Computed values

With r2SCAN+rVV10, we obtain for Ti_2 on graphene (lowest-energy structure found, unreacted with the surface) (remark: this method missed its lab check) an average adatom–adatom binding energy per atom of the cluster, isolated-adatom reference (positive = attractive) of 0.75 eV, a dissociation energy for loss of one atom as an isolated adatom of 1.50 eV, a formation energy per metal atom (reference: bulk metal) of 2.65 eV and an E_bind per atom, free-atom reference (positive = stable) of 2.22 eV. Calculations on Ag_5/H:Si(100)-(2×1), each dimer atom singly H-capped (lowest-energy structure found, unreacted with the surface) with r2SCAN+rVV10 (remark: this method missed its lab check) yield an average adatom–adatom binding energy per atom of the cluster, isolated-adatom reference (positive = attractive) of 0.67 eV, a formation energy per metal atom (reference: bulk metal) of 1.30 eV, an E_bind per atom, free-atom reference (positive = stable) of 1.87 eV and an E_3 + E_2 − EN (adsorbed clusters, N the total number of atoms) of 1.23 eV. Calculations on a 4-atom Au cluster on monolayer MoS2 (lowest form found, unreacted with the surface) with rev-vdW-DF2 (remark: the same calculation in r2SCAN+rVV10 missed its lab check) yield an average adatom–adatom binding energy per atom of the cluster, isolated-adatom reference (positive = attractive) of 1.21 eV, a dissociation energy for loss of one atom as an isolated adatom of 1.87 eV, a formation energy per metal atom (reference: bulk metal) of 1.26 eV, an E_bind per atom, free-atom reference (positive = stable) of 2.11 eV and an E_2 + E_2 − EN (adsorbed clusters, N the total number of atoms) of 1.05 eV. With rev-vdW-DF2, we obtain for Pd_4 on hydroxylated α-Al2O3(0001) (15.3 bridging OH nm⁻²) (lowest-energy structure found, unreacted with the surface) (remark: the same calculation in r2SCAN+rVV10 missed its lab check; a much lower form may have been missed) an average adatom–adatom binding energy per atom of the cluster, isolated-adatom reference (positive = attractive) of 0.94 eV, a dissociation energy for loss of one atom as an isolated adatom of 1.98 eV, a formation energy per metal atom (reference: bulk metal) of 1.87 eV, an E_bind per atom, free-atom reference (positive = stable) of 2.16 eV and an E_2 + E_2 − EN (adsorbed clusters, N the total number of atoms) of 3.44 eV.